Simulation summary

Bi2RuAlO6 (Fm-3m) | DFT (PBE) | density of states within about 0.2 eV of the Fermi level: 0.424 states/eV per atom | spin polarisation near the Fermi level: -28.78 %